{"formula": "AlB2-type Al2Th", "case": "spin-orbit: if heavy", "xc": "Ziman's formula (on r2SCAN's electron-phonon coupling, with PBEsol's spin-orbit correction)", "rise of the phonon-limited resistivity with temperature at 300 K in r2SCAN, with any correction for spin-orbit coupling [% per K]": 0.379}
{"formula": "potassium hafnium nitride (KHf4N5)", "sg": "R-3m, no. 166", "case": "spin-orbit: if heavy", "xc": "Ziman's formula (on r2SCAN's electron-phonon coupling, with PBEsol's spin-orbit correction)", "rise of the phonon-limited resistivity with temperature at 300 K in r2SCAN, with any correction for spin-orbit coupling [% per K]": 0.408}
{"formula": "Ti4CsGe2Si2Te4", "sg": "C222, no. 21", "xc": "Ziman's formula (on r2SCAN's electron-phonon coupling, with PBEsol's spin-orbit correction)", "rise of the phonon-limited resistivity with temperature at 300 K in r2SCAN, with any correction for spin-orbit coupling [% per K]": 0.391}
{"formula": "IrSn intermetallic", "sg": "P-62m, no. 189", "case": "spin-orbit: if heavy", "xc": "Ziman's formula (on r2SCAN's electron-phonon coupling, with PBEsol's spin-orbit correction)", "rise of the phonon-limited resistivity with temperature at 300 K in r2SCAN, with any correction for spin-orbit coupling [% per K]": 0.349}